Computed values

Formula  Case  Method  Remark  Adsorption energy penalty vs. the clean surface (positive = weaker binding) [eV]
AlCl3 adsorbate on Al/Ni-terminated NiAl(110) with a preadsorbed dmap density of 2.4 nm⁻²  1.64 nm² cell, dmap: 1-dimethylamino-2-propoxide  r²SCAN+rVV10//rev-vdW-DF2  the same calculation in rev-vdW-DF2 missed its lab check on clean surfaces; the layer has a lower arrangement that the search missed; the clean surface's cell may differ in width  -0.38
Ni(cyclo[C(CHCH3)CHCHCHCH]) adsorbed on Ni-terminated δ-Ni2Si(100) (axes b < a < c) precovered with 15.3 Si per nm²  1.05 nm² surface supercell  rev-vdW-DF2  this method missed its lab check on clean surfaces; it binds differently on the clean surface  0.70
N2 adsorbed on a (111) rhodium surface already carrying 1.9 acetylacetonate groups per square nanometer  1.57 nm² cell, acac: acetylacetonate  r²SCAN+rVV10//rev-vdW-DF2  the same calculation in rev-vdW-DF2 missed its lab check on clean surfaces; the slab's lower magnetic state isn't used; the clean surface's cell may differ in width  -0.05
O(ads) on Ru(10-15) carrying 1.8 preadsorbed ethylbenzene molecules per square nanometre  1.69 nm² cell, PhEt: ethylbenzene  RPBE//rev-vdW-DF2  the same calculation in rev-vdW-DF2 missed its lab check on clean surfaces; the clean surface's cell may differ in width  -0.23
IrCl(CO)3 adsorbed on the mixed aluminum/iridium-terminated (110) face of IrAl already covered with 3.9 C2H5 species per square nanometer  1.02 nm² surface supercell  r²SCAN+rVV10//rev-vdW-DF2  the same calculation in rev-vdW-DF2 missed its lab check on clean surfaces; an adsorbed state may be short-lived; it may split as it lands  0.01
OH adsorbed on a (321) molybdenum surface already carrying 1.8 acetylacetonate groups per square nanometer  1.67 nm² cell, acac: acetylacetonate  rev-vdW-DF2  this method missed its lab check on clean surfaces; the layer has a lower arrangement that the search missed; the clean surface's cell may differ in width  0.02
SiH3CH3 at Si-terminated MoSi2(112) (tetragonal polymorph) precovered by 2.4 (CH3)3CN per nm²  1.65 nm² surface supercell  r²SCAN+rVV10//rev-vdW-DF2  the same calculation in rev-vdW-DF2 missed its lab check on clean surfaces; the clean surface's cell may differ in width  0.03
SiH2I2 on Si-terminated Mo3Si(110) with 14.8 F atoms per nm² preadsorbed  1.35 nm² surface supercell  rev-vdW-DF2  this method missed its lab check on clean surfaces; the surface itself rearranges; the layer rearranges into a lower form than its reference; an adsorbed state may be short-lived; it may split as it lands; may include a further rebuilding of the surface; it binds differently on the clean surface  1.50
atomic Co adsorbed on Co/Si-terminated CoSi(100) precovered with 15.4 Si per nm²  1.56 nm² surface supercell  optB88-vdW//rev-vdW-DF2  the same calculation in rev-vdW-DF2 missed its lab check on clean surfaces; the surface itself rearranges; the layer is metastable; the clean surface's cell may differ in width  -1.93
CHOH adsorbed on a (211) iridium surface already carrying 1.6 acetylacetonate groups per square nanometer  1.82 nm² cell, acac: acetylacetonate  r²SCAN+rVV10//rev-vdW-DF2  the same calculation in rev-vdW-DF2 missed its lab check on clean surfaces; the layer has a lower arrangement that the search missed; the search may have missed a lower arrangement of the layer; the clean surface's cell may differ in width  0.00
Ru(CO)4 adsorbed on CsCl-type RuSi(110), Ru/Si termination, I precoverage 4.1 nm⁻²  0.97 nm² surface supercell  RPBE//rev-vdW-DF2  the same calculation in rev-vdW-DF2 missed its lab check on clean surfaces; it may split as it lands  1.77
Ru(acac) adsorbed on Al-terminated RuAl(100) precovered with 7.4 Al per nm²  1.61 nm² cell, acac: acetylacetonate  RPBE//rev-vdW-DF2  the same calculation in rev-vdW-DF2 missed its lab check on clean surfaces; the surface itself rearranges; the clean surface's cell may differ in width  -0.51
Al(CH3)3 adsorbate on the Al termination of Al3Ti(110) with an existing CH3 adlayer (8.6 CH3 nm⁻²)  1.4 nm² surface supercell  optB88-vdW//rev-vdW-DF2  the same calculation in rev-vdW-DF2 missed its lab check on clean surfaces; the surface itself rearranges; the layer rearranges into a lower form than its reference; an adsorbed state may be short-lived; it may split as it lands; the layer has a lower arrangement that the search missed; the layer is metastable; it binds differently on the clean surface  0.28
SiH3N(CH3)2 on CoSi2(111), Si termination, precovered with 4.0 (Cp) per nm²  1.49 nm² surface supercell  r²SCAN+rVV10//rev-vdW-DF2  the same calculation in rev-vdW-DF2 missed its lab check on clean surfaces; an adsorbed state may be short-lived; the layer has a lower arrangement that the search missed; the clean surface's cell may differ in width; it binds differently on the clean surface  0.59
SiH3 adsorbate on RhSi(011) in the MnP structure type (axis setting b < a < c), Si-terminated and precovered with 15.2 Si atoms per nm²  1.58 nm² surface supercell  rev-vdW-DF2  this method missed its lab check on clean surfaces; an adsorbed state may be short-lived  0.40
AlH(CH3)2 on Al-terminated Al3Ta(110) with 17.2 F atoms per nm² preadsorbed  1.4 nm² surface supercell  rev-vdW-DF2  this method missed its lab check on clean surfaces; the surface itself rearranges; an adsorbed state may be short-lived; it may split as it lands; the layer has a lower arrangement that the search missed; may include a further rebuilding of the surface; the layer is metastable; it binds differently on the clean surface  1.36